Simulation summary

When an O atom (in C3H9O3Si; bonded to H and O; accepting an H bond from O, donating an H bond to O) of the adsorbed product of the step O-SiMe3* + O3 → O-SiMe2(CH2-OOOH)* (earlier: SiMe3(NMe2) binds at O-H and loses NMe2 as HNMe2) on α-cristobalite SiO2(101) with 4.9 single silanols per nm² (coverage 0.61 per nm²) is calculated with r²SCAN ΔSCF on r²SCAN+rVV10 geometries (remark: its lab check passed, but had no case like this; the product may have lower forms; less sure, as electrons probably drifted into a level that the hole pulls down), the O 1s XPS binding energy referred to the vacuum level of the surface before adsorption and calibrated to a single measured peak is 539.75 eV, the O 1s binding energy shift relative to the substrate peak is 1.78 eV and the O 1s XPS shift due to final-state effects, measured from the substrate's own peak is -0.15 eV.